HfZrMo4N6 [P312, no. 149] was studied in PBEsol, where its bulk modulus equals 332 GPa.
PbSi5C4Ge2 [Pmm2] was studied in PET-OMat-S (machine-learned potential), where its bulk modulus equals 123 GPa.
Ga4AlNP4 [R3m, no. 160] was studied in PET-OMat-S (machine-learned potential), where its bulk modulus equals 85 GPa.
Within PBEsol, Ge3Si3N8 [R-3m] is found to have a bulk modulus of 272 GPa.